First-principles data

r2SCAN+rVV10 gives a surface N atom (bonded to 2 H and Al, and to In of the adsorbate; accepting an H bond from N, donating 2 H bonds to N; 0.1 Å above the adsorbate-free surface's top heavy atom) beside intact adsorbed InMe3 on (101̄0) surface of AlN with one NH₂ group bound to each outermost aluminum atom and one hydrogen atom to each outermost nitrogen atom (adsorption density 1.08 nm⁻²) an interatomic distance between bonded N and H atoms of 1.02 Å, an interatomic distance between bonded N and Al atoms of 1.88 Å, a N–In(ads) bond length of 2.38 Å, a H···A hydrogen-bond length (accepted from N) of 2.40 Å and a shortest H···N distance as hydrogen-bond donor of 2.33 Å.